{"compound": "Ta3Mn7FeAl", "space_group": "P3m1", "method": "r2SCAN", "net spin moment [μB/atom]": 0.00}